First-principles data

Calculations on Pt<sub>3</sub>Cu [P6<sub>3</sub>/mmc] with PET-MAD-S 1.6 (machine-learned potential) yield a formation enthalpy of -0.08 eV atom⁻¹.
With SCAN+rVV10, we obtain for Pb<sub>2</sub>AlNbO<sub>6</sub> [Pmm2] a directional harmonic mean hole mass ⟨1/m<sub>h</sub>*⟩⁻¹ of 0.497 m0.
Calculations on PbCdSnSe<sub>3</sub> [P3m1] (at the lattice parameters of PbCdSnS<sub>3</sub>) with DFT-PBEsol yield an electronic density of states near the Fermi level (within about 0.2 eV) of 0.034 states/eV per atom.
With DFT-r2SCAN, we obtain for Ti<sub>2</sub>VCu [P4<sub>2</sub>/mmc] a mean atomic volume of 14.4 Å3/atom.